Calculations on Pd3Tl2SeS in R3m, #160 with r2SCAN yield a near-Fermi-level density of states (DOS, window half-width ≈ 0.2 eV) of 0.559 states/eV per atom, a G_Hill of 15.99 GPa, an isotropic Young's modulus in the Voigt–Reuss–Hill (VRH) scheme of 43.90 GPa, an elastic stiffness constant C11 of 82.44 GPa, an elastic stiffness constant C12 of 58.07 GPa and an elastic stiffness constant C13 of 40.54 GPa.
With GLLB-SC, we obtain for PbBeZn2Se4 in P3m1, #156 an average electron effective mass of 1.10 m_e.
Calculations on Be2Zn2STe3 in Pmm2, #25 (under an applied pressure of 1 GPa) with HSE06 yield a maximum first-shell bond length around tellurium of 2.597 Å and a ΔV/V of -1.595 %.
With r2SCAN, we obtain for VCoGe in Pnma, #62 (remark: doubtful: the average over energy may be far from the value at the Fermi level itself, and can even change the other way) a near-Fermi-level density of states (DOS, window half-width ≈ 0.4 eV) of 0.775 states/eV per atom.